Simulation summary

Calculations on an ultrathin sheet of Hf3 S1 Se3 Te2 in Cm (2-layer) with LDA (remark: doubtful) yield a work function Φ of 5.30 eV.

Calculations on the (010) surface of C54 TiSi2 in Fddd (6.1 Å film) with PBEsol yield a work function Φ of 4.74 eV. Experiment gives TiSi2 (Fddd) a work function of 4.1 eV.

With PBE, we obtain for a (11-20)-oriented surface of C1 N1 Nb1 Ti1 in R3m (t<sub>film</sub> = 9.2 Å) a work function Φ of 3.58 eV.

Calculations on a (1 1 0)-oriented surface of Al4 Li9 in P-1 (t<sub>film</sub> = 4.3 Å) with PBE yield a work function Φ of 2.96 eV.

Calculations on the (110) surface of NbP in I41md (3.5 Å film) with LDA yield a work function Φ of 4.59 eV.

Calculations on a (0 1 0)-oriented surface of Ba1 Cl1 Sb1 in Cc (t<sub>film</sub> = 5.3 Å) with SCAN (remark: doubtful: the cells may differ in a second way, such as a distortion that only some of them made, so their differences needn't come from the stated change) yield a work function Φ of 3.56 eV.

Calculations on a (0001)-oriented surface of Ag1 Au2 in P-3m1 (t<sub>film</sub> = 14.1 Å) with PBEsol yield a work function Φ of 5.09 eV.

With r2SCAN, we obtain for a (1 1 0)-oriented surface of Cd1 Co1 Ir1 Si1 in P4mm (t<sub>film</sub> = 6.0 Å) (remark: doubtful) a work function Φ of 4.60 eV.

With PBEsol, we obtain for a (1 1 0)-oriented surface of Co1 Ni1 Si4 in I4<sub>1</sub>/amd (t<sub>film</sub> = 3.8 Å) a work function Φ of 4.69 eV.

With PW91, we obtain for a (10-10)-oriented surface of rubidium graphite (RbC<sub>8</sub>) in P6/mmm (t<sub>film</sub> = 8.5 Å) a work function Φ of 2.47 eV.

With r2SCAN, we obtain for a (1 0 0)-oriented surface of O4 Ti1 W1 in I-4m2 (t<sub>film</sub> = 7.7 Å) a work function Φ of 3.83 eV.

Calculations on a (0 1 0)-oriented surface of nickel monosilicide (NiSi) in Pmmn (t<sub>film</sub> = 11.4 Å) with PBEsol yield a work function Φ of 4.99 eV. In experiments on NiSi (Pnma), the work function is 4.82 eV.